Compound & System & Method & Remark & Quadrupole coupling C_Q of ¹⁷O [MHz] \\
\hline
InGaZnO$_4$ in a low-density amorphous state at 4.75 g/cm³ & O atom (bonded to 1 In, 1 Ga and 2 Zn; 3.39 Å from the defect) at interstitial H (charge +1; as a hydroxyl; nearest metals Zn at 2.3 Å, Zn at 2.4 Å, In at 2.6 Å, Zn at 2.7 Å and Ga at 2.9 Å) & HSE06 on r2SCAN geometries & such values missed their lab check; a learned potential made the glass & -2.88 \\